DFT results

Q: What does Boltzmann equation in PET-OMat, on a structure that the potential relaxed and DFT didn't give for Pt2FeKO6 in P-31m, No. 162 (temperature: 300)?
A: The average lattice thermal conductivity at room temperature from the Boltzmann transport equation with a machine-learned potential is 7.03 W m⁻¹ K⁻¹, the BTE-calculated κ_latt in the direction of easiest heat flow at room temperature (ML interatomic potential) is 9.98 W m⁻¹ K⁻¹, the lowest directional lattice thermal conductivity at room temperature from the Boltzmann transport equation with a machine-learning interatomic potential is 1.14 W m⁻¹ K⁻¹, the ratio of κL along the most conductive direction to that along the least conductive at room temperature (Boltzmann transport, ML interatomic potential) is 8.77, the average isotopically pure lattice thermal conductivity at room temperature (BTE, machine-learning potential) is 7.09 W m⁻¹ K⁻¹ and the MLIP-BTE average phonon linewidth normalized by frequency at room temperature is 2.38 %.

Task: estimate the Boltzmann equation in PET-MAD, on a structure that the potential relaxed and DFT didn't result for Bi2InNi2CoZrHf2 in Cm, No. 8 (temperature: 300).
Answer: average lattice thermal conductivity at room temperature from the Boltzmann transport equation with a machine-learned potential 8.80 W m⁻¹ K⁻¹, BTE-calculated κ_latt in the direction of easiest heat flow at room temperature (ML interatomic potential) 9.77 W m⁻¹ K⁻¹, lowest directional lattice thermal conductivity at room temperature from the Boltzmann transport equation with a machine-learning interatomic potential 8.18 W m⁻¹ K⁻¹, ratio of κL along the most conductive direction to that along the least conductive at room temperature (Boltzmann transport, ML interatomic potential) 1.19, average isotopically pure lattice thermal conductivity at room temperature (BTE, machine-learning potential) 8.86 W m⁻¹ K⁻¹ and MLIP-BTE average phonon linewidth normalized by frequency at room temperature 0.76 %

Q: What does Boltzmann equation in PET-MAD, on a structure that the potential relaxed and DFT didn't give for AlGe in Pbca, No. 61 (temperature: 300)?
A: The average lattice thermal conductivity at room temperature from the Boltzmann transport equation with a machine-learned potential is 6.62 W m⁻¹ K⁻¹, the BTE-calculated κ_latt in the direction of easiest heat flow at room temperature (ML interatomic potential) is 7.37 W m⁻¹ K⁻¹, the lowest directional lattice thermal conductivity at room temperature from the Boltzmann transport equation with a machine-learning interatomic potential is 5.43 W m⁻¹ K⁻¹, the ratio of κL along the most conductive direction to that along the least conductive at room temperature (Boltzmann transport, ML interatomic potential) is 1.36, the average isotopically pure lattice thermal conductivity at room temperature (BTE, machine-learning potential) is 6.75 W m⁻¹ K⁻¹ and the MLIP-BTE average phonon linewidth normalized by frequency at room temperature is 1.73 %.

Task: estimate the Boltzmann equation in PET-MAD, on a structure that the potential relaxed and DFT didn't result for delafossite copper indium oxide in R-3m, No. 166 (temperature: 300, grain: 50).
Answer: average lattice thermal conductivity at room temperature from the Boltzmann transport equation with a machine-learned potential 17.81 W m⁻¹ K⁻¹, BTE-calculated κ_latt in the direction of easiest heat flow at room temperature (ML interatomic potential) 24.34 W m⁻¹ K⁻¹, lowest directional lattice thermal conductivity at room temperature from the Boltzmann transport equation with a machine-learning interatomic potential 14.55 W m⁻¹ K⁻¹, ratio of κL along the most conductive direction to that along the least conductive at room temperature (Boltzmann transport, ML interatomic potential) 1.67, average isotopically pure lattice thermal conductivity at room temperature (BTE, machine-learning potential) 18.17 W m⁻¹ K⁻¹ and MLIP-BTE average phonon linewidth normalized by frequency at room temperature 1.36 %

Task: estimate the Boltzmann equation in PET-MAD, on a structure that the potential relaxed and DFT didn't result for Ge3Te2Se in Cmc2_1, No. 36 (temperature: 300).
Answer: average lattice thermal conductivity at room temperature from the Boltzmann transport equation with a machine-learned potential 2.43 W m⁻¹ K⁻¹, BTE-calculated κ_latt in the direction of easiest heat flow at room temperature (ML interatomic potential) 4.60 W m⁻¹ K⁻¹, lowest directional lattice thermal conductivity at room temperature from the Boltzmann transport equation with a machine-learning interatomic potential 0.58 W m⁻¹ K⁻¹, ratio of κL along the most conductive direction to that along the least conductive at room temperature (Boltzmann transport, ML interatomic potential) 7.91, average isotopically pure lattice thermal conductivity at room temperature (BTE, machine-learning potential) 2.49 W m⁻¹ K⁻¹ and MLIP-BTE average phonon linewidth normalized by frequency at room temperature 1.34 %

Q: What does Boltzmann equation in PET-MAD, on a structure that the potential relaxed and DFT didn't give for Cu3ScSe3 in P-31m (temperature: 300)?
A: The average lattice thermal conductivity at room temperature from the Boltzmann transport equation with a machine-learned potential is 1.30 W m⁻¹ K⁻¹, the BTE-calculated κ_latt in the direction of easiest heat flow at room temperature (ML interatomic potential) is 1.60 W m⁻¹ K⁻¹, the lowest directional lattice thermal conductivity at room temperature from the Boltzmann transport equation with a machine-learning interatomic potential is 1.16 W m⁻¹ K⁻¹, the ratio of κL along the most conductive direction to that along the least conductive at room temperature (Boltzmann transport, ML interatomic potential) is 1.38, the average isotopically pure lattice thermal conductivity at room temperature (BTE, machine-learning potential) is 1.31 W m⁻¹ K⁻¹ and the MLIP-BTE average phonon linewidth normalized by frequency at room temperature is 7.11 %.

Q: What does Boltzmann equation in PET-MAD, on a structure that the potential relaxed and DFT didn't give for Sn7Ti3O20 in Cmmm, No. 65 (temperature: 300)?
A: The average lattice thermal conductivity at room temperature from the Boltzmann transport equation with a machine-learned potential is 16.26 W m⁻¹ K⁻¹, the average isotopically pure lattice thermal conductivity at room temperature (BTE, machine-learning potential) is 16.64 W m⁻¹ K⁻¹, the MLIP-BTE average phonon linewidth normalized by frequency at room temperature is 1.40 %, the relative weight of the Wigner coherence term in κ_lat at room temperature (BTE with an ML interatomic potential) is 5.00 %, the four-phonon scattering fraction for heat-carrying phonons at room temperature (BTE, MLIP) is 3.0 % and the mean free path above which phonons carry half of the heat at room temperature (Boltzmann transport, machine-learned potential) is 55.8 nm.

Q: What does Boltzmann equation in PET-MAD, on a structure that the potential relaxed and DFT didn't give for Mo3Sn2O8 in P6_3mc, No. 186 (temperature: 300)?
A: The average lattice thermal conductivity at room temperature from the Boltzmann transport equation with a machine-learned potential is 5.48 W m⁻¹ K⁻¹, the average isotopically pure lattice thermal conductivity at room temperature (BTE, machine-learning potential) is 5.68 W m⁻¹ K⁻¹, the MLIP-BTE average phonon linewidth normalized by frequency at room temperature is 1.56 %, the relative weight of the Wigner coherence term in κ_lat at room temperature (BTE with an ML interatomic potential) is 4.52 %, the four-phonon scattering fraction for heat-carrying phonons at room temperature (BTE, MLIP) is 4.3 % and the mean free path above which phonons carry half of the heat at room temperature (Boltzmann transport, machine-learned potential) is 43.3 nm.

Q: What does Boltzmann equation in PET-MAD, on a structure that the potential relaxed and DFT didn't give for Ga2HgSiAs4 in I-42m, No. 121 (temperature: 300, grain: 50)?
A: The average lattice thermal conductivity at room temperature from the Boltzmann transport equation with a machine-learned potential is 8.74 W m⁻¹ K⁻¹, the BTE-calculated κ_latt in the direction of easiest heat flow at room temperature (ML interatomic potential) is 9.25 W m⁻¹ K⁻¹, the lowest directional lattice thermal conductivity at room temperature from the Boltzmann transport equation with a machine-learning interatomic potential is 7.71 W m⁻¹ K⁻¹, the ratio of κL along the most conductive direction to that along the least conductive at room temperature (Boltzmann transport, ML interatomic potential) is 1.20, the average isotopically pure lattice thermal conductivity at room temperature (BTE, machine-learning potential) is 8.83 W m⁻¹ K⁻¹ and the MLIP-BTE average phonon linewidth normalized by frequency at room temperature is 0.89 %.

Q: What does Boltzmann equation in PET-OMat, on a structure that the potential relaxed and DFT didn't give for Ni5Na2O10 in C2/m, No. 12 (temperature: 300)?
A: The average lattice thermal conductivity at room temperature from the Boltzmann transport equation with a machine-learned potential is 8.29 W m⁻¹ K⁻¹, the average isotopically pure lattice thermal conductivity at room temperature (BTE, machine-learning potential) is 8.39 W m⁻¹ K⁻¹, the MLIP-BTE average phonon linewidth normalized by frequency at room temperature is 1.87 %, the relative weight of the Wigner coherence term in κ_lat at room temperature (BTE with an ML interatomic potential) is 8.80 %, the four-phonon scattering fraction for heat-carrying phonons at room temperature (BTE, MLIP) is 6.0 % and the mean free path above which phonons carry half of the heat at room temperature (Boltzmann transport, machine-learned potential) is 16.9 nm.

Q: What does Boltzmann equation in PET-MAD, on a structure that the potential relaxed and DFT didn't give for Pt3NiS4 in P4_2/m, No. 84 (temperature: 300)?
A: The average lattice thermal conductivity at room temperature from the Boltzmann transport equation with a machine-learned potential is 32.06 W m⁻¹ K⁻¹, the BTE-calculated κ_latt in the direction of easiest heat flow at room temperature (ML interatomic potential) is 34.33 W m⁻¹ K⁻¹, the lowest directional lattice thermal conductivity at room temperature from the Boltzmann transport equation with a machine-learning interatomic potential is 27.51 W m⁻¹ K⁻¹, the ratio of κL along the most conductive direction to that along the least conductive at room temperature (Boltzmann transport, ML interatomic potential) is 1.25, the average isotopically pure lattice thermal conductivity at room temperature (BTE, machine-learning potential) is 33.36 W m⁻¹ K⁻¹ and the MLIP-BTE average phonon linewidth normalized by frequency at room temperature is 0.22 %.

Q: What does Boltzmann equation in PET-MAD, on a structure that the potential relaxed and DFT didn't give for InCsSb3P in Pnma, No. 62 (temperature: 300)?
A: The average lattice thermal conductivity at room temperature from the Boltzmann transport equation with a machine-learned potential is 1.33 W m⁻¹ K⁻¹, the BTE-calculated κ_latt in the direction of easiest heat flow at room temperature (ML interatomic potential) is 2.74 W m⁻¹ K⁻¹, the lowest directional lattice thermal conductivity at room temperature from the Boltzmann transport equation with a machine-learning interatomic potential is 0.61 W m⁻¹ K⁻¹, the ratio of κL along the most conductive direction to that along the least conductive at room temperature (Boltzmann transport, ML interatomic potential) is 4.46, the average isotopically pure lattice thermal conductivity at room temperature (BTE, machine-learning potential) is 1.34 W m⁻¹ K⁻¹ and the MLIP-BTE average phonon linewidth normalized by frequency at room temperature is 1.29 %.

Q: What does Boltzmann equation in PET-MAD, on a structure that the potential relaxed and DFT didn't give for WRb2SeO6 in Pnma, No. 62 (temperature: 300)?
A: The average lattice thermal conductivity at room temperature from the Boltzmann transport equation with a machine-learned potential is 0.90 W m⁻¹ K⁻¹, the BTE-calculated κ_latt in the direction of easiest heat flow at room temperature (ML interatomic potential) is 1.77 W m⁻¹ K⁻¹, the lowest directional lattice thermal conductivity at room temperature from the Boltzmann transport equation with a machine-learning interatomic potential is 0.46 W m⁻¹ K⁻¹, the ratio of κL along the most conductive direction to that along the least conductive at room temperature (Boltzmann transport, ML interatomic potential) is 3.83, the average isotopically pure lattice thermal conductivity at room temperature (BTE, machine-learning potential) is 0.90 W m⁻¹ K⁻¹ and the MLIP-BTE average phonon linewidth normalized by frequency at room temperature is 6.84 %.

Q: What does Boltzmann equation in PET-MAD, on a structure that the potential relaxed and DFT didn't give for SnMgP2 in P-4m2, No. 115 (temperature: 300)?
A: The average lattice thermal conductivity at room temperature from the Boltzmann transport equation with a machine-learned potential is 25.80 W m⁻¹ K⁻¹, the BTE-calculated κ_latt in the direction of easiest heat flow at room temperature (ML interatomic potential) is 29.22 W m⁻¹ K⁻¹, the lowest directional lattice thermal conductivity at room temperature from the Boltzmann transport equation with a machine-learning interatomic potential is 18.95 W m⁻¹ K⁻¹, the ratio of κL along the most conductive direction to that along the least conductive at room temperature (Boltzmann transport, ML interatomic potential) is 1.54, the average isotopically pure lattice thermal conductivity at room temperature (BTE, machine-learning potential) is 27.51 W m⁻¹ K⁻¹ and the MLIP-BTE average phonon linewidth normalized by frequency at room temperature is 0.70 %.

Task: estimate the Boltzmann equation in PET-MAD, on a structure that the potential relaxed and DFT didn't result for Sn3La4GeO14 in R-3m, No. 166 (temperature: 300).
Answer: average lattice thermal conductivity at room temperature from the Boltzmann transport equation with a machine-learned potential 4.47 W m⁻¹ K⁻¹, BTE-calculated κ_latt in the direction of easiest heat flow at room temperature (ML interatomic potential) 5.49 W m⁻¹ K⁻¹, lowest directional lattice thermal conductivity at room temperature from the Boltzmann transport equation with a machine-learning interatomic potential 3.96 W m⁻¹ K⁻¹, ratio of κL along the most conductive direction to that along the least conductive at room temperature (Boltzmann transport, ML interatomic potential) 1.39, average isotopically pure lattice thermal conductivity at room temperature (BTE, machine-learning potential) 4.48 W m⁻¹ K⁻¹ and MLIP-BTE average phonon linewidth normalized by frequency at room temperature 2.60 %

Task: estimate the Boltzmann equation in PET-MAD, on a structure that the potential relaxed and DFT didn't result for CuLaO2 in R-3m, No. 166 (temperature: 300).
Answer: average lattice thermal conductivity at room temperature from the Boltzmann transport equation with a machine-learned potential 14.70 W m⁻¹ K⁻¹, BTE-calculated κ_latt in the direction of easiest heat flow at room temperature (ML interatomic potential) 16.01 W m⁻¹ K⁻¹, lowest directional lattice thermal conductivity at room temperature from the Boltzmann transport equation with a machine-learning interatomic potential 14.05 W m⁻¹ K⁻¹, ratio of κL along the most conductive direction to that along the least conductive at room temperature (Boltzmann transport, ML interatomic potential) 1.14, average isotopically pure lattice thermal conductivity at room temperature (BTE, machine-learning potential) 14.75 W m⁻¹ K⁻¹ and MLIP-BTE average phonon linewidth normalized by frequency at room temperature 2.64 %

Task: estimate the Boltzmann equation in PET-MAD, on a structure that the potential relaxed and DFT didn't result for Ga2Se3 (gallium(III) selenide) in C2/m, No. 12 (temperature: 300).
Answer: average lattice thermal conductivity at room temperature from the Boltzmann transport equation with a machine-learned potential 2.40 W m⁻¹ K⁻¹, BTE-calculated κ_latt in the direction of easiest heat flow at room temperature (ML interatomic potential) 3.47 W m⁻¹ K⁻¹, lowest directional lattice thermal conductivity at room temperature from the Boltzmann transport equation with a machine-learning interatomic potential 0.38 W m⁻¹ K⁻¹, ratio of κL along the most conductive direction to that along the least conductive at room temperature (Boltzmann transport, ML interatomic potential) 9.12, average isotopically pure lattice thermal conductivity at room temperature (BTE, machine-learning potential) 2.43 W m⁻¹ K⁻¹ and MLIP-BTE average phonon linewidth normalized by frequency at room temperature 1.44 %
In the lab, Ga2Se3 (defect zinc blende, F-43m) shows a thermal conductivity of 0.51 W/(m K) (lattice part).

Q: What does Boltzmann equation in PET-MAD, on a structure that the potential relaxed and DFT didn't give for BiCd2Mg2Sb7 in P1, No. 1 (temperature: 300)?
A: The average lattice thermal conductivity at room temperature from the Boltzmann transport equation with a machine-learned potential is 1.59 W m⁻¹ K⁻¹, the BTE-calculated κ_latt in the direction of easiest heat flow at room temperature (ML interatomic potential) is 1.80 W m⁻¹ K⁻¹, the lowest directional lattice thermal conductivity at room temperature from the Boltzmann transport equation with a machine-learning interatomic potential is 1.30 W m⁻¹ K⁻¹, the ratio of κL along the most conductive direction to that along the least conductive at room temperature (Boltzmann transport, ML interatomic potential) is 1.39, the average isotopically pure lattice thermal conductivity at room temperature (BTE, machine-learning potential) is 1.60 W m⁻¹ K⁻¹ and the MLIP-BTE average phonon linewidth normalized by frequency at room temperature is 1.82 %.

Q: What does Boltzmann equation in PET-MAD, on a structure that the potential relaxed and DFT didn't give for Tl2TeO6 in P321, No. 150 (temperature: 300, grain: 50)?
A: The average lattice thermal conductivity at room temperature from the Boltzmann transport equation with a machine-learned potential is 2.60 W m⁻¹ K⁻¹, the BTE-calculated κ_latt in the direction of easiest heat flow at room temperature (ML interatomic potential) is 2.87 W m⁻¹ K⁻¹, the lowest directional lattice thermal conductivity at room temperature from the Boltzmann transport equation with a machine-learning interatomic potential is 2.46 W m⁻¹ K⁻¹, the ratio of κL along the most conductive direction to that along the least conductive at room temperature (Boltzmann transport, ML interatomic potential) is 1.17, the average isotopically pure lattice thermal conductivity at room temperature (BTE, machine-learning potential) is 2.62 W m⁻¹ K⁻¹ and the MLIP-BTE average phonon linewidth normalized by frequency at room temperature is 2.30 %.

Task: estimate the Boltzmann equation in PET-MAD, on a structure that the potential relaxed and DFT didn't result for InAgTeSe in Pna2_1, No. 33 (temperature: 300).
Answer: average lattice thermal conductivity at room temperature from the Boltzmann transport equation with a machine-learned potential 1.08 W m⁻¹ K⁻¹, BTE-calculated κ_latt in the direction of easiest heat flow at room temperature (ML interatomic potential) 1.22 W m⁻¹ K⁻¹, lowest directional lattice thermal conductivity at room temperature from the Boltzmann transport equation with a machine-learning interatomic potential 1.01 W m⁻¹ K⁻¹, ratio of κL along the most conductive direction to that along the least conductive at room temperature (Boltzmann transport, ML interatomic potential) 1.21, average isotopically pure lattice thermal conductivity at room temperature (BTE, machine-learning potential) 1.09 W m⁻¹ K⁻¹ and MLIP-BTE average phonon linewidth normalized by frequency at room temperature 5.51 %

Task: estimate the Boltzmann equation in PET-MAD, on a structure that the potential relaxed and DFT didn't result for AgLiSiP2 in I2_12_12_1, No. 24 (temperature: 300).
Answer: average lattice thermal conductivity at room temperature from the Boltzmann transport equation with a machine-learned potential 1.92 W m⁻¹ K⁻¹, BTE-calculated κ_latt in the direction of easiest heat flow at room temperature (ML interatomic potential) 2.33 W m⁻¹ K⁻¹, lowest directional lattice thermal conductivity at room temperature from the Boltzmann transport equation with a machine-learning interatomic potential 1.66 W m⁻¹ K⁻¹, ratio of κL along the most conductive direction to that along the least conductive at room temperature (Boltzmann transport, ML interatomic potential) 1.41, average isotopically pure lattice thermal conductivity at room temperature (BTE, machine-learning potential) 1.95 W m⁻¹ K⁻¹ and MLIP-BTE average phonon linewidth normalized by frequency at room temperature 3.50 %

Q: What does Boltzmann equation in PET-MAD, on a structure that the potential relaxed and DFT didn't give for B-tantala (temperature: 300)?
A: The average lattice thermal conductivity at room temperature from the Boltzmann transport equation with a machine-learned potential is 7.24 W m⁻¹ K⁻¹, the BTE-calculated κ_latt in the direction of easiest heat flow at room temperature (ML interatomic potential) is 9.66 W m⁻¹ K⁻¹, the lowest directional lattice thermal conductivity at room temperature from the Boltzmann transport equation with a machine-learning interatomic potential is 4.96 W m⁻¹ K⁻¹, the ratio of κL along the most conductive direction to that along the least conductive at room temperature (Boltzmann transport, ML interatomic potential) is 1.94, the average isotopically pure lattice thermal conductivity at room temperature (BTE, machine-learning potential) is 7.24 W m⁻¹ K⁻¹ and the MLIP-BTE average phonon linewidth normalized by frequency at room temperature is 2.00 %.
Experimentally, Ta2O5 (phase not stated) has a thermal conductivity of 0.12 W/(m K) (cross-plane, 0.5-2.0 um sputtered film on silicon).

Task: estimate the Boltzmann equation in PET-MAD, on a structure that the potential relaxed and DFT didn't result for SnCdBaP2 in Cc, No. 9 (temperature: 300).
Answer: average lattice thermal conductivity at room temperature from the Boltzmann transport equation with a machine-learned potential 3.28 W m⁻¹ K⁻¹, BTE-calculated κ_latt in the direction of easiest heat flow at room temperature (ML interatomic potential) 3.65 W m⁻¹ K⁻¹, lowest directional lattice thermal conductivity at room temperature from the Boltzmann transport equation with a machine-learning interatomic potential 3.03 W m⁻¹ K⁻¹, ratio of κL along the most conductive direction to that along the least conductive at room temperature (Boltzmann transport, ML interatomic potential) 1.20, average isotopically pure lattice thermal conductivity at room temperature (BTE, machine-learning potential) 3.31 W m⁻¹ K⁻¹ and MLIP-BTE average phonon linewidth normalized by frequency at room temperature 2.14 %

Q: What does Boltzmann equation in PET-OMat, on a structure that the potential relaxed and DFT didn't give for CdFe2O4 in Fd-3m (temperature: 300, grain: 50)?
A: The average lattice thermal conductivity at room temperature from the Boltzmann transport equation with a machine-learned potential is 9.51 W m⁻¹ K⁻¹, the BTE-calculated κ_latt in the direction of easiest heat flow at room temperature (ML interatomic potential) is 9.51 W m⁻¹ K⁻¹, the lowest directional lattice thermal conductivity at room temperature from the Boltzmann transport equation with a machine-learning interatomic potential is 9.51 W m⁻¹ K⁻¹, the ratio of κL along the most conductive direction to that along the least conductive at room temperature (Boltzmann transport, ML interatomic potential) is 1.00, the average isotopically pure lattice thermal conductivity at room temperature (BTE, machine-learning potential) is 9.61 W m⁻¹ K⁻¹ and the MLIP-BTE average phonon linewidth normalized by frequency at room temperature is 2.31 %.